compound  case  theory  remark  result
phosphorus-doped oxide (PSG) with 1 P per 8 Si (Si32P4O74 cell)  reaction P-O + HF → P-F + H-O of one molecule with one P-O bond, minimum encountered when sampling such bonds  r2SCAN+rVV10  barely checked against measurements; the glass is a bond-switching model; probably about 0.2 eV too low, to judge by coupled cluster on molecules; a higher saddle may lie on the way; the H passes by way of another atom  reaction barrier measured from the free molecule and the empty glass 0.34 eV
amorphous HfO2 with 6.7 OH/nm²  reaction [C4H10N]* + Hf(NMe2)4 → NMe2* + [C4H10N]Hf(NMe2)3 (Hf(NMe2)4 = tetrakis(dimethylamido)hafnium) at a full inhibitor layer of butylamine (bound by BuNH2 + OH* → C4H10N* + H2O; 4.2 per nm²), less one molecule per cell,, 1.19 nm² surface unit cell  rev-vdW-DF2//r2SCAN+rVV10  not checked against measurements; from a constrained structure, not a true saddle; one patch of a glass that a learned potential made; the constraint may raise the top; the products lie above the transition state  ΔE_TS (vs. separated reactants) 0.20 eV
amorphous SiO2 with 4.1 OH/nm²  reaction O-H* + MoCl5 → O-MoCl4* + HCl at a full inhibitor layer of butylphosphonic acid (bound by BuPO3H2 + OH* → PC4H10O3* + H2O; 3.4 per nm²), 1.45 nm² surface unit cell  r2SCAN+rVV10  not checked against measurements; a higher saddle may lie on the way; from a constrained structure, not a true saddle; one patch of a glass that a learned potential made; the slab has a lower form  ΔE_TS (vs. separated reactants) 2.22 eV; reaction barrier from the adsorbed state 3.02 eV; ΔE_TS, inhibited minus uninhibited surface, each at its best site 2.63 eV
wurtzite CoO(0001) with 5.7 bridging OH per nm² (a model of native cobalt oxide)  reaction HfCl4 → HfCl4* (between the inhibitors) at a full inhibitor layer of aniline (bound by aniline + OH* → C6H6N* + H2O; 3.6 per nm²), 1.40 nm² surface unit cell  HSE06-D3(BJ)//r2SCAN+rVV10  not checked against measurements; a lower path may exist; the top may be a constrained point on the way into the layer  ΔE_TS (vs. separated reactants) -0.82 eV; reaction barrier from the adsorbed state 1.85 eV
TiN (100), bare  reaction Mo(PhEt)2 → C16H19Mo* + H* (by C-H scission, on the surface's metal atoms; Mo(PhEt)2 = bis(ethylbenzene)molybdenum) at a full inhibitor layer of butylphosphonic acid (bound by BuPO3H2 → PC4H10O3* + ½ H2; 5.6 per nm²), less one molecule per cell,, 1.78 nm² surface unit cell  optB88-vdW//r2SCAN+rVV10  not checked against measurements; from a constrained structure, not a true saddle  ΔE_TS (vs. separated reactants) 2.56 eV; ΔE_TS, inhibited minus uninhibited surface, each at its best site 2.67 eV
Na2Si2O5 glass  reaction Na-O + H2O → Na-OH + H-O of one molecule with one Na-O bond, at one 2.2 Å bond picked for a low transition state and for a low product, with the attacked Na bonded to 3 O, and the leaving O to 1 Si and 2 Na at angles of 87° and 145° to the bond  r2SCAN+rVV10  barely checked against measurements; a learned potential made the glass; other bonds change too; probably about 0.2 eV too low, to judge by coupled cluster on molecules; the search is unsure in glasses with a metal; the product is barely a minimum  reaction barrier measured from the free molecule and the empty glass -1.02 eV; E_TS − E(lowest state of the molecule beside the bond) 0.25 eV
amorphous WO3 with 4.1 OH per nm² (a model of tungsten's native oxide)  reaction O-[C3H9Si]* + MoCl5 → O-MoCl4* + [C3H9Si]Cl at a full inhibitor layer of (dimethylamino)trimethylsilane (bound by SiMe3(NMe2) + H* → SiC3H9* + C2H7N; 2.7 per nm²), 1.46 nm² cell  rev-vdW-DF2//r2SCAN+rVV10  not checked against measurements; a surface atom is drawn up, over an unknown barrier; an unconfirmed saddle; one patch of a glass that a learned potential made  ΔE_TS (vs. separated reactants) 1.74 eV; reaction barrier from the adsorbed state 2.18 eV
beta-Si3N4 (0001) surface, 6.0 NH2/nm² + 6.0 NH/nm²  reaction N-H* + SiHCl3 → N-SiHCl2* + HCl (first ligand exchange), surface cell area 1.50 nm²  RPBE//r2SCAN+rVV10  r2SCAN+rVV10 missed its lab check on barriers; a lower path may exist  relative energy of the transition state (zero = separated reactants) 0.75 eV; E_a,rev (from adsorbed products) 0.31 eV
Ta2O5 glass  reaction Ta-O + H2 → Ta-H + H-O of one molecule with one Ta-O bond, minimum encountered when sampling such bonds  rev-vdW-DF2 on r2SCAN+rVV10 geometries  barely checked against measurements; a learned potential made the glass; probably about 0.2 eV too low, to judge by coupled cluster on molecules; the search is unsure in glasses with a metal; reducing the cations instead may be far more favourable; the attacked bond doesn't fully break  reaction barrier measured from the free molecule and the empty glass 0.71 eV
hydroxylated m-ZrO2(-111) with 4.5 bridging OH/nm²  reaction O-H* + Ru(EtCp)2 → O-Ru(EtCp)* + EtCpH (Ru(EtCp)2 = bis(ethylcyclopentadienyl)ruthenium) at a full inhibitor layer of butylphosphonic acid (bound by BuPO3H2 + OH* → PC4H10O3* + H2O; 4.5 per nm²), 1.33 nm² surface unit cell  rev-vdW-DF2//r2SCAN+rVV10  not checked against measurements; from a constrained structure, not a true saddle; the reference layer relaxed to a lower form  ΔE_TS (vs. separated reactants) 9.32 eV; reaction barrier from the adsorbed state 10.03 eV; ΔE_TS, inhibited minus uninhibited surface, each at its best site 8.44 eV
bare Mo(110)  reaction [C2H5O]* + Mo(CO)6 → [C2H5O]Mo(CO)5* + CO at a full inhibitor layer of ethanol (bound by EtOH → C2H5O* + ½ H2; 5.9 per nm²), 1.54 nm² cell  rev-vdW-DF2//r2SCAN+rVV10  not checked against measurements; the top may be a constrained point on the way into the layer  ΔE_TS (vs. separated reactants) 1.81 eV
amorphous Al2O3 with 7.2 OH/nm²  reaction O-H* + WCl5 → O-WCl4* + HCl at a full inhibitor layer of acetylacetone (enol) (bound by Hacac + OH* → C5H7O2* + H2O; 3.6 per nm²), 1.11 nm² surface unit cell  r2SCAN+rVV10  not checked against measurements; a surface atom is drawn up, over an unknown barrier; an unconfirmed saddle; one patch of a glass that a learned potential made; the slab has a lower form  ΔE_TS (vs. separated reactants) 0.97 eV; reaction barrier from the adsorbed state 1.65 eV; ΔE_TS, inhibited minus uninhibited surface, each at its best site 2.38 eV